compound, symmetry, system, theory, remark, result
ordered Mg0.5Zn0.5Se, "P-4m2, no. 115", "rhenium incorporated on the zinc sublattice, an ordered alloy", r²SCAN+rVV10, the spin is unsure, number of unpaired electrons (q = +3) 2; number of unpaired electrons (q = +2) 1; number of unpaired electrons (q = +1) 0.0; number of unpaired electrons (q = 0) 1; number of unpaired electrons (q = -1) 4; Re local moment for q = +3 (PAW sphere) 1.41 μB
zircon (ZrSiO4), -, magnesium in an interstitial position, r2SCAN, a lower state may be missing, number of unpaired electrons (q = +2) 0.0; number of unpaired electrons (q = +1) 1; number of unpaired electrons (q = 0) 0.0; Mg local moment for q = +1 (PAW sphere) 0.01 μB
Al8SbAs7, F-43m, "Sn on Al's site, an ordered alloy, on the 16e site with 4 As neighbours at a mean 2.48 Å", r2SCAN, -, number of unpaired electrons (q = +1) 0.0; number of unpaired electrons (q = 0) 1
YAl3N4, Cm, "interstitial Ru, an ordered alloy", r2SCAN, a lower state may be missing; the spin is unsure; the guest may have taken a host atom's site, number of unpaired electrons (q = +1) 1; Ru local moment for q = +1 (PAW sphere) 0.81 μB